Computed values

r²SCAN+rVV10 with HSE06 band edges run on 1T-hafnium(IV) sulfide, interstitial Ti (remark: a lower state may be missing; less sure for a partly filled d or f shell) finished: (+2/+1) defect level above the top of the valence band = 1.47 eV, (+2/+1) defect level below the bottom of the conduction band = 0.39 eV
hybrid DFT (HSE06) run on α-quartz silicon(IV) oxide, pair made of S substituting for O and interstitial H, net magnetization 0 μB (q = +1), 1 μB (q = 0), metastable geometry for q = 0 (remark: one charge is never the lowest (negative U)) finished: (+1/0) defect level above the top of the valence band = 5.89 eV, (+1/0) defect level below the bottom of the conduction band = 1.93 eV
hybrid DFT (HSE06) run on self-trapped holes (a peroxide at charge +2) in amorphous InGaZnO4 (cooled at 270 K/ps), average taken over sites lying at the VB edge EV (remark: a learned potential made the glass; not checked against measurements, and a related check on crystals missed) finished: (+2/0) defect level above the top of the valence band = 0.82 eV
hybrid DFT (HSE06) run on rutile SnO2 (space group P42/mnm), Hg on Sn's site, in its lowest form at each charge (remark: not checked against measurements) finished: (+1/0) defect level above the top of the valence band = 0.58 eV, dε(+1/0)/dP, referenced to the VBM = 22 meV/GPa, pressure coefficient of the (+1/0) transition level relative to the conduction band, as depth below the CBM = 33 meV/GPa
hybrid DFT (HSE06) run on HfZrO4 (space group Pc), N on O's site next to Ta on Hf's site, an ordered alloy, in its lowest form at each charge (remark: not checked against measurements) finished: (−1/−2) defect level above the top of the valence band = 5.18 eV, dε(-1/-2)/dP, referenced to the VBM = 25 meV/GPa, pressure coefficient of the (-1/-2) transition level relative to the conduction band, as depth below the CBM = -14 meV/GPa
HSE06 on r²SCAN geometries run on Ag interstitial in carbon-doped oxide (SiCOH) with CH3:Si = 2:3, averaged over the lowest-energy site in each cell (remark: not checked against measurements; the glass is a bond-switching model; this method may prefer other sites; inside a band) finished: (+2/+1) defect level above the top of the valence band = -0.47 eV
DD-r²SCAN run on hafnium(IV) oxide (HfO2) (space group Pca21), pair made of La substituting for Hf and an O vacancy defect, lowest-energy configuration for each charge state (remark: not checked against measurements) finished: (+1/0) defect level above the top of the valence band = 4.33 eV, dε(+1/0)/dP, referenced to the VBM = 3 meV/GPa, pressure coefficient of the (+1/0) transition level relative to the conduction band, as depth below the CBM = 8 meV/GPa
hybrid DFT (HSE06) run on 4H-carborundum, pair made of Ge substituting for Si and a C vacancy defect, hk configuration, Si(h) and C(k) sites, total magnetic moment 0 μ_B for q = +2 and 1 μ_B for q = +1 finished: (+2/+1) defect level above the top of the valence band = 1.65 eV, (+2/+1) defect level below the bottom of the conduction band = 1.49 eV
DFT (r2SCAN) run on interstitially incorporated Ir in amorphous TiO2, averaged over the lowest-energy site in each cell (remark: not checked against measurements; a learned potential made the glass) finished: (+3/+1) defect level above the top of the valence band = 2.13 eV
DD-r²SCAN run on sinoite (disilicon dinitride oxide), vanadium substituting for Si, total spin moment of 1 μB in the 0 charge state and 2 μB in the -1 charge state finished: (0/−1) defect level above the top of the valence band = 3.75 eV, (0/−1) defect level below the bottom of the conduction band = 4.30 eV
hybrid DFT (HSE06) run on ordered In0.75Al0.25As (space group P-43m), Rh substituting for In, ordered phase of the alloy (remark: spin-orbit coupling matters here, and is left out; less sure for a partly filled d or f shell) finished: (+1/0) defect level above the top of the valence band = 0.31 eV, (+1/0) defect level below the bottom of the conduction band = 0.73 eV, (0/−1) defect level above the top of the valence band = 0.87 eV, (0/−1) defect level below the bottom of the conduction band = 0.17 eV